GFN1-xTB (tight binding) run on Al4P2AsSb (space group R3m, no. 160), pressure: 4 GPa finished: volume = 21.1 Å^3/atom